CeAuGe [No. 194] by DFT-r2SCAN → electric field gradient Vzz at Au 41.8 ×10²¹ V/m², gold electric field gradient (EFG) asymmetry parameter 0.00, magnitude of CQ(Au) 553 MHz, highest Au NQR frequency 277 MHz
PdAg4Au4 [No. 139] by DFT-r2SCAN → electric field gradient Vzz at Au -5.25 ×10²¹ V/m², gold electric field gradient (EFG) asymmetry parameter 0.42, magnitude of CQ(Au) 69.4 MHz, highest Au NQR frequency 35.7 MHz
BaPdPtSb2 [No. 139] by r2SCAN+rVV10 → electric field gradient Vzz at Pt -3.72 ×10²¹ V/m², platinum electric field gradient (EFG) asymmetry parameter 0.00
Sr5IrAu [No. 15] by DFT-r2SCAN → electric field gradient Vzz at Ir 3.77 ×10²¹ V/m², iridium electric field gradient (EFG) asymmetry parameter 0.96, magnitude of CQ(Ir) 74.4 MHz, highest Ir NQR frequency 42.6 MHz, electric field gradient Vzz at Au 7.25 ×10²¹ V/m², gold electric field gradient (EFG) asymmetry parameter 0.61
Ir2TiSi [No. 63] by DFT-r2SCAN → electric field gradient Vzz at Ir -10.2 ×10²¹ V/m², iridium electric field gradient (EFG) asymmetry parameter 0.93, magnitude of CQ(Ir) 200 MHz, highest Ir NQR frequency 114 MHz
RhAuZn2 [I4/mmm] by DFT-r2SCAN → electric field gradient Vzz at Au 19.2 ×10²¹ V/m², gold electric field gradient (EFG) asymmetry parameter 0.00, magnitude of CQ(Au) 254 MHz, highest Au NQR frequency 127 MHz
PtZn5 [C2/m] by DFT-r2SCAN → electric field gradient Vzz at Pt 2.17 ×10²¹ V/m², platinum electric field gradient (EFG) asymmetry parameter 0.62
ordered Hg0.5Cd0.5At2 [No. 115] by r2SCAN+rVV10 → electric field gradient Vzz at Hg -4.29 ×10²¹ V/m², mercury electric field gradient (EFG) asymmetry parameter 0.00, magnitude of CQ(Hg) 40.1 MHz, highest Hg NQR frequency 20.1 MHz
Au2GaBr6 [No. 15] by r2SCAN+rVV10 → electric field gradient Vzz at Au -18.9 ×10²¹ V/m², gold electric field gradient (EFG) asymmetry parameter 0.25, magnitude of CQ(Au) 250 MHz, highest Au NQR frequency 127 MHz
PdAuZn5 [No. 123] by DFT-r2SCAN → electric field gradient Vzz at Au 19.3 ×10²¹ V/m², gold electric field gradient (EFG) asymmetry parameter 0.00
Y4Pd [No. 122] by DFT-r2SCAN → electric field gradient Vzz at Y -4.78 ×10²¹ V/m², yttrium electric field gradient (EFG) asymmetry parameter 0.83
TiPd5Au2 [I4/mmm] by DFT-r2SCAN → electric field gradient Vzz at Au 3.57 ×10²¹ V/m², gold electric field gradient (EFG) asymmetry parameter 0.00
Sr2NpS4 [No. 55] by r2SCAN+rVV10 → electric field gradient Vzz at Sr 3.63 ×10²¹ V/m², strontium electric field gradient (EFG) asymmetry parameter 0.95, magnitude of CQ(Sr) 26.8 MHz, highest Sr NQR frequency 4.12 MHz
Na3Pd3IrO8 [No. 12] by DFT-r2SCAN → electric field gradient Vzz at Ir 42.5 ×10²¹ V/m², iridium electric field gradient (EFG) asymmetry parameter 0.28, magnitude of CQ(Ir) 838 MHz, highest Ir NQR frequency 425 MHz
KHg(OCN)3 [No. 62] by DFT-r2SCAN → electric field gradient Vzz at Hg -47.0 ×10²¹ V/m², mercury electric field gradient (EFG) asymmetry parameter 0.24
BaIr4Ge6 [No. 121] by DFT-r2SCAN → electric field gradient Vzz at Ir 12.9 ×10²¹ V/m², iridium electric field gradient (EFG) asymmetry parameter 0.29
PbAuF5 [No. 15] by r2SCAN+rVV10 → electric field gradient Vzz at Au -13.8 ×10²¹ V/m², gold electric field gradient (EFG) asymmetry parameter 0.42, magnitude of CQ(Au) 182 MHz, highest Au NQR frequency 93.9 MHz
CuAuSe3 [No. 62] by DFT-r2SCAN → electric field gradient Vzz at Au 15.4 ×10²¹ V/m², gold electric field gradient (EFG) asymmetry parameter 0.78
BaAuBi [No. 109] by r2SCAN+rVV10 → electric field gradient Vzz at Au 38.8 ×10²¹ V/m², gold electric field gradient (EFG) asymmetry parameter 0.00
Pd4AgAu4 [No. 139] by DFT-r2SCAN → electric field gradient Vzz at Au -3.07 ×10²¹ V/m², gold electric field gradient (EFG) asymmetry parameter 0.57, magnitude of CQ(Au) 40.6 MHz, highest Au NQR frequency 21.3 MHz
WNi2Ir [No. 59] by DFT-r2SCAN → electric field gradient Vzz at Ir 10.6 ×10²¹ V/m², iridium electric field gradient (EFG) asymmetry parameter 0.54, magnitude of CQ(Ir) 209 MHz, highest Ir NQR frequency 109 MHz
Ca2Ir3PtGe4 [No. 115] by DFT-r2SCAN → electric field gradient Vzz at Pt 9.43 ×10²¹ V/m², platinum electric field gradient (EFG) asymmetry parameter 0.00
Ba2Pt4InGe3 [No. 115] by DFT-r2SCAN → electric field gradient Vzz at In -0.54 ×10²¹ V/m²
HfTiNbAu [No. 99] by DFT-r2SCAN → electric field gradient Vzz at Au -28.3 ×10²¹ V/m², gold electric field gradient (EFG) asymmetry parameter 0.00, magnitude of CQ(Au) 374 MHz, highest Au NQR frequency 187 MHz